First-principles data

amorphous HfO2 surface bearing 6.7 OH groups per nm², reaction O-[C4H12NSi]* + Hf(NMe2)4 → O-Hf(NMe2)3* + [C4H12NSi]NMe2 (Hf(NMe2)4 = tetrakis(dimethylamido)hafnium) at a full inhibitor layer of bis(dimethylamino)dimethylsilane (bound by SiMe2(NMe2)2 + H* → SiC4H12N* + C2H7N; 1.7 per nm²), surface cell area 1.19 nm², p = 10 Pa
functional: transition-state theory on r2SCAN+rVV10
remark: not checked against measurements; a higher saddle may lie on the way; an unconfirmed saddle; one patch of a glass that a learned potential made; other bonds change too; with estimated vibrations
log10(r_net / s⁻¹) per site at 150 °C, competing reactions neglected: -17.6
log10(r_net / s⁻¹) per site at 250 °C, competing reactions neglected: -15.6
log10(r_net / s⁻¹) per site at 350 °C, competing reactions neglected: -14.2

bare Ru(0001), reaction HfCp(NMe2)3 → C11H22HfN3* + H* (by C-H scission; HfCp(NMe2)3 = (cyclopentadienyl)tris(dimethylamido)hafnium) at a full inhibitor layer of (dimethylamino)dimethyl(octyl)silane (bound by SiMe2(nOct)(NMe2) → SiC12H28N* + ½ H2; 1.9 per nm²), less one molecule per cell,, 1.57 nm² cell, gas at 10 Pa
functional: transition-state theory on rev-vdW-DF2//r2SCAN+rVV10
remark: not checked against measurements; assumes that the H is carried off; the reference layer relaxed to a lower form; with estimated vibrations
log10(r_net / s⁻¹) per site at 150 °C, competing reactions neglected: -3.9
log10(r_net / s⁻¹) per site at 250 °C, competing reactions neglected: -4.5
log10(r_net / s⁻¹) per site at 350 °C, competing reactions neglected: -4.8

Cu(111) (clean surface), reaction [C4H9S]* + Ru(chd)(CO)3 → [C4H9S]Ru(chd)(CO)2* + CO (Ru(chd)(CO)3 = tricarbonyl(1,3-cyclohexadiene)ruthenium) at a full inhibitor layer of butanethiol (bound by BuSH → C4H9S* + ½ H2; 6.1 per nm²), less one molecule per cell,, surface cell area 1.48 nm², p = 10 Pa
functional: transition-state theory on r2SCAN+rVV10
remark: not checked against measurements; from a constrained structure, not a true saddle; the final products' energy is unknown; with estimated vibrations
log10(r_net / s⁻¹) per site at 150 °C, competing reactions neglected: -32.5
log10(r_net / s⁻¹) per site at 250 °C, competing reactions neglected: -26.6
log10(r_net / s⁻¹) per site at 350 °C, competing reactions neglected: -22.6

amorphous SiO2 surface bearing 4.1 OH groups per nm², reaction O-H* + MoO2Cl2 → O-MoO2Cl* + HCl at a full inhibitor layer of phenol (bound by phenol + OH* → C6H5O* + H2O; 4.1 per nm²), less one molecule per cell,, surface cell area 1.45 nm², p = 10 Pa
functional: transition-state theory on rev-vdW-DF2//r2SCAN+rVV10
remark: not checked against measurements; one patch of a glass that a learned potential made; the slab has a lower form; with estimated vibrations
log10(r_net / s⁻¹) per site at 250 °C, competing reactions neglected: -11.5
log10(r_net / s⁻¹) per site at 400 °C, competing reactions neglected: -9.1
log10(r_net / s⁻¹) per site at 550 °C, competing reactions neglected: -7.6

amorphous Al2O3 surface bearing 7.2 OH groups per nm², reaction MoCl5 → MoCl4* + Cl* at a full inhibitor layer of 1,2-ethanedithiol (bound by ethanedithiol + OH* → C2H5S2* + H2O; 2.7 per nm²), surface cell area 1.11 nm², p = 10 Pa
functional: transition-state theory on optB88-vdW//r2SCAN+rVV10
remark: not checked against measurements; from a constrained structure, not a true saddle; one patch of a glass that a learned potential made; the product can fall back, so it assumes a further step that takes 1 s; the slab has a lower form; with estimated vibrations
log10(r_net / s⁻¹) per site at 250 °C, competing reactions neglected: -10.1
log10(r_net / s⁻¹) per site at 400 °C, competing reactions neglected: -10.9
log10(r_net / s⁻¹) per site at 550 °C, competing reactions neglected: -11.4

bare (100) face of TiN, reaction [C4H3S]* + Mo(CO)6 → [C4H3S]Mo(CO)5* + CO at a full inhibitor layer of thiophene (bound by thiophene → C4H3S* + ½ H2; 3.9 per nm²), surface cell area 1.78 nm², p = 10 Pa
functional: transition-state theory on optB88-vdW//r2SCAN+rVV10
remark: not checked against measurements; its electronic state is in doubt; other bonds change too; with estimated vibrations
log10(r_net / s⁻¹) per site at 150 °C, competing reactions neglected: -8.3
log10(r_net / s⁻¹) per site at 250 °C, competing reactions neglected: -7.1
log10(r_net / s⁻¹) per site at 350 °C, competing reactions neglected: -6.2

hydroxylated rutile SnO2(110), with 4.7 terminal OH and 4.7 bridging OH per nm², reaction O-[C3H9Si]* + MoO2Cl2 → O-MoOCl2(O[C3H9Si])* at a full inhibitor layer of (dimethylamino)trimethylsilane (bound by SiMe3(NMe2) + H* → SiC3H9* + C2H7N; 2.3 per nm²), less one molecule per cell,, 1.29 nm² cell, gas at 10 Pa
functional: transition-state theory on HSE06-D3(BJ)//r2SCAN+rVV10
remark: not checked against measurements; a structure isn't fully relaxed; from a constrained structure, not a true saddle; sensitive to the slab's thickness; the product can fall back, so it assumes a further step that takes 1 s; with estimated vibrations
log10(r_net / s⁻¹) per site at 250 °C, competing reactions neglected: -10.5
log10(r_net / s⁻¹) per site at 400 °C, competing reactions neglected: -8.2
log10(r_net / s⁻¹) per site at 550 °C, competing reactions neglected: -7.9

W(110) (clean surface), reaction Hf(NMe2)4 → C8H23HfN4* + H* (by C-H scission; Hf(NMe2)4 = tetrakis(dimethylamido)hafnium) at a full inhibitor layer of (tert-butyl)(dimethylamino)dimethylsilane (bound by SiMe2(tBu)(NMe2) → SiC8H20N* + ½ H2; 2.0 per nm²), surface cell area 1.48 nm², p = 10 Pa
functional: transition-state theory on optB88-vdW//r2SCAN+rVV10
remark: not checked against measurements; a product has no bond to the surface, and might desorb; assumes that the H is carried off; the inhibitors move aside, over an unknown barrier; with estimated vibrations
log10(r_net / s⁻¹) per site at 150 °C, competing reactions neglected: -25.6
log10(r_net / s⁻¹) per site at 250 °C, competing reactions neglected: -22.0
log10(r_net / s⁻¹) per site at 350 °C, competing reactions neglected: -19.5

β-Si3N4(0001) with 6.0 OH and 6.0 NH per nm², carrying the product of O-H* + MoCp2H2 → O-MoH(C5H5)2* + H2, reaction MoH(C5H5)2* + H2 → MoH2(C5H5)* + CpH, 1.50 nm² cell, gas at 10 Pa
functional: transition-state theory on HSE06-D3(BJ)//r2SCAN+rVV10
remark: not checked against measurements; the slab has a lower form; with estimated vibrations
log10(r_net / s⁻¹) per site at 150 °C, competing reactions neglected: -23.7
log10(r_net / s⁻¹) per site at 250 °C, competing reactions neglected: -18.7
log10(r_net / s⁻¹) per site at 350 °C, competing reactions neglected: -15.4
log10(r_net / s⁻¹) per site at 450 °C, competing reactions neglected: -12.9

Si(100)-(2×1) surface with one OH and one H per dimer and all OH groups aligned on one side of the row, reaction O-H* + MoCl5 → O-MoCl4* + HCl, surface cell area 1.18 nm², p = 10 Pa
functional: transition-state theory on optB88-vdW//r2SCAN+rVV10
remark: r2SCAN+rVV10 missed its lab check on sticking probabilities; a lower, reacted state exists; includes a surface proton's move; other bonds change too
log10(r_net / s⁻¹) per site at 150 °C, competing reactions neglected: 4.2
log10(r_net / s⁻¹) per site at 250 °C, competing reactions neglected: 4.1
log10(r_net / s⁻¹) per site at 350 °C, competing reactions neglected: 4.1
log10(r_net / s⁻¹) per site at 450 °C, competing reactions neglected: 4.1